Computed values

Q: What does r2SCAN+rVV10 give for the reaction Ru(EtCp)2 → C14H17Ru* + H* (by C-H scission; Ru(EtCp)2 = bis(ethylcyclopentadienyl)ruthenium) at a full inhibitor layer of acetylacetone (enol) (bound by Hacac → C5H7O2* + ½ H2; 2.7 per nm²) on clean Co(0001) surface (1.47 nm² surface unit cell) (remark: the inhibitors move aside, over an unknown barrier)?
A: The QTAIM charge of the reacting Co atom at the transition state is 0.20 e, the QTAIM charge of the reacting C atom at the transition state is -0.22 e and the QTAIM charge of the reacting H atom at the transition state is -0.17 e.

Q: What does r2SCAN+rVV10 give for the reaction CCTBA → Co2(CO)5(C6H10)* + CO* (CCTBA = dicobalt hexacarbonyl tert-butylacetylene) on bare Ru(0001) (1.01 nm² cell)?
A: The QTAIM charge of the reacting Co atom at the transition state is 0.59 e and the QTAIM charge of the reacting C atom at the transition state is 0.69 e.

Q: What does r2SCAN+rVV10 give for the reaction Ru(EtCp)2 → C14H17Ru* + H* (by C-H scission, and then H2O leaves to the gas; Ru(EtCp)2 = bis(ethylcyclopentadienyl)ruthenium) at a full inhibitor layer of acetylacetone (enol) (bound by Hacac + OH* → C5H7O2* + H2O; 2.8 per nm²), less one molecule per cell, on native oxide of Co metal (wurtzite CoO(0001) model, 5.7 bridging OH groups per nm²) (1.40 nm² surface unit cell) (remark: an unconfirmed saddle)?
A: The QTAIM charge of the reacting Co atom at the transition state is 1.23 e, the QTAIM charge of the reacting O atom at the transition state is -1.21 e, the QTAIM charge of the reacting C atom at the transition state is -0.46 e and the QTAIM charge of the reacting H atom at the transition state is 0.48 e.